r2SCAN+rVV10 run on clean Si(001)-2×1, reaction GeCl2(g) → GeCl2* (addition to dangling bonds; the Ge atom bridges the two sites) at the two atoms of one dimer (bare Si and bare Si), 2.36 nm² cell (remark: not checked against measurements; other bonds change too) finished: energy of reaction, from isolated reactants to product = -2.41 eV
PBE0-D3(BJ) on r2SCAN+rVV10 geometries run on amorphous-phase AlN, reaction Al-N + H2O → Al-OH + H-N of one molecule with one Al-N bond, at one 1.83 Å bond picked as typical, with the attacked Al bonded to 4 N, and the leaving N to 4 Al at angles of 104°, 108° and 114° to the bond (remark: the same calculation in r2SCAN+rVV10 missed its lab check on reaction energies; a learned potential made the glass; other bonds change too; the search is unsure in glasses with a metal; the molecule falls apart with no barrier; the attacked bond doesn't fully break) finished: energy change on reaction, starting from the free gas and the gas-free glass (negative when favoured) = 1.84 eV
rev-vdW-DF2 run on elementary step HCOOH* + * → CHOH* + O* on Ru(10-11) (remark: not checked against measurements) finished: reaction energy for separately adsorbed reactants and products = -0.71 eV
optB88-vdW//rev-vdW-DF2 run on C2H4* → 2 CH2* on Al/Co-terminated CoAl(110) (remark: not checked against measurements) finished: reaction energy for separately adsorbed reactants and products = 0.73 eV
r2SCAN+rVV10//rev-vdW-DF2 run on the reaction SiCl2N(CH3)2* → N(CH3)2* + SiCl2* on Ru/Si-terminated CsCl-type RuSi(110) (remark: not checked against measurements) finished: reaction energy for separately adsorbed reactants and products = 0.83 eV
HSE06-D3(BJ)//r2SCAN+rVV10 run on amorphous Si3N4 with 4.3 NH2 and 4.3 NH per nm², reaction [CHO2]* + MoCl5 → Cl* + [CHO2]MoCl4 at a full inhibitor layer of HCOOH (bound by HCOOH + NH2* → CHO2* + NH3; 4.3 per nm²), less one molecule per cell,, 1.16 nm² cell (remark: not checked against measurements; its edge-sharing tetrahedra may be unusually reactive; one patch of a glass that a learned potential made; the slab has a lower form) finished: energy change of reaction from isolated reactants to adsorbed products = -0.28 eV
rev-vdW-DF2 run on elementary step Ir(CH2CHCH2)2* + * → Ir(CH2CHCH2)(CH2CHCH)* + H* on Ir(211) (remark: this method puts whole depositions too far uphill) finished: reaction energy for separately adsorbed reactants and products = -0.40 eV
r2SCAN+rVV10//rev-vdW-DF2 run on CH2C(CH)CH2* → CH2C(C)CH2* + H* on the Si-terminated tetragonal MoSi2(112) surface (remark: not checked against measurements) finished: reaction energy for separately adsorbed reactants and products = -0.06 eV